Crystal; Space group; System; Functional; Remark; Result
low-density amorphous structure of InGaZnO4 at 5.24 grams per cubic centimetre; -; "O atom (neighbours Ga at 2.00 Å (which has 5 O), Zn at 2.03 Å (5 O), Zn at 2.08 Å (4 O), In at 2.10 Å (4 O); 2.91 Å from the defect) at an O vacancy (charge +2; the missing O was bonded to 1 In, 1 Ga and 1 Zn; nearest metals In at 2.6 Å, Zn at 2.9 Å and Zn at 3.4 Å)"; r²SCAN ΔSCF; "not checked against measurements; a learned potential made the glass; includes a lasting rearrangement of the glass; without the cell's charged background, about 0.2 eV higher per unit of positive charge"; oxygen 1s core-level binding energy minus its mean value in the film without defects 0.65 eV
methylated a-SiO2 representing SiOCH, with surface densities of 2.8 nm⁻² for Si-CH3 and 1.4 nm⁻² for OH; -; reaction O-H* + SiH(NMe2)3 → O-SiH(NMe2)2* + HNMe2 (SiH(NMe2)3 = tris(dimethylamino)silane), 1.45 nm² supercell, gas pressure 10 Pa; transition-state theory on HSE06-D3(BJ)//r²SCAN+rVV10; "r2SCAN+rVV10 missed its lab check on sticking probabilities; a higher saddle may lie on the way; one patch of a glass that a learned potential made; the slab may have a lower form"; "log10(r_net / s⁻¹) per site at 150 °C, competing reactions neglected -0.1; log10(r_net / s⁻¹) per site at 250 °C, competing reactions neglected -0.7; log10(r_net / s⁻¹) per site at 350 °C, competing reactions neglected -1.1; log10(r_net / s⁻¹) per site at 450 °C, competing reactions neglected -1.4"
c-[CCHCHCH(O)CHCH]* + O* → c-[CCCHCH(O)CHCH]* + OH* on Ru(10-15); -; -; optB88-vdW//rev-vdW-DF2; not checked against measurements; ΔEr (each adsorbed species calculated separately) 0.39 eV
Na–Kr pair (neutral atoms, isolated); -; lowest-lying state found, unrestricted orbitals; scalar-relativistic r²SCAN; -; "number of excess majority-spin electrons at a distance of 0.2 Å 3; number of excess majority-spin electrons at a distance of 0.25 Å 3; number of excess majority-spin electrons at a distance of 0.3 Å 3; number of excess majority-spin electrons at a distance of 0.35 Å 1; number of excess majority-spin electrons at a distance of 0.4 Å 1; number of excess majority-spin electrons at a distance of 0.45 Å 1"
monoclinic HfO2; P21/c; C on O's site next to F on O's site, in its lowest form at each charge; DFT (r2SCAN); "the pair may not be bound; not checked against measurements"; "E(+4/+2) - E_VBM 1.76 eV; pressure coefficient of ε(+4/+2) − EV 8 meV/GPa; linear pressure coefficient of E_CBM − ε(+4/+2) -2 meV/GPa"